hexagonal Ru₃Co (P-6m2)
functional: r²SCAN
shear modulus: 163 GPa
Young's modulus: 411 GPa

tetragonal ZnCN₂ (I-42d)
functional: r2SCAN+rVV10
shear modulus: 23 GPa
Young's modulus: 64 GPa

triclinic NaLaS₂O₈ (P-1)
functional: r2SCAN+rVV10
shear modulus: 34 GPa
Young's modulus: 88 GPa

cubic CdPtY₄ (F-43m)
functional: r²SCAN
shear modulus: 27 GPa
Young's modulus: 71 GPa